Computed values

With r2SCAN+DMFT at 600 K with a fixed double counting, we obtain for YFeRu [Imma] (double counting: fixed, bands: r2scan, kelvin: 600) a magnetic ions' share of the states at the poorer edge of the gap by DMFT, taken as 0 if there is no gap or a wide band sets it of 0.00 %. With HSE06 hybrid DFT, we obtain for LiLu(NO3)4 [I-4] a theoretical band gap of 5.7 eV. Calculations on Bi3O4 [P-1] with r2SCAN+rVV10 yield an energy of formation of -1.2 eV/atom. Calculations on LiCuO2 [P21/c] with r2SCAN+U yield a net moment of 0.0 μB/atom.